First-principles data

formula, space group, case, method, result
Fe3Co2Mn, P-3m1, -, DFT (LDA), volume 10 Å^3/atom
Mn2HfSi2, Pbcm, -, DFT-PBE, net magnetic moment μ 0.4 μ_B/atom
CuZn5O6, P3m1, +2.25% shear strain between [11-20] and [0001], DFT-PBEsol, largest atomic spin magnetic moment 0.231 μ_B; strain energy E_s 0.568 meV atom⁻¹; stress in shear 0.678 GPa
Zr4WC5, R-3m, -1% isotropic strain within the (0001) plane, DFT-r2SCAN, strain perpendicular to the (0001) plane 0.607 %